Simulation summary

[PBEsol] Li2CdSiSe2STe (Cm), +0.8% biaxial strain in the (001) plane: volume = 24.0 Å³ per atom
[PBEsol] KCaI2Br (P1), +2% biaxial strain in the (001) plane: volume = 41.4 Å³ per atom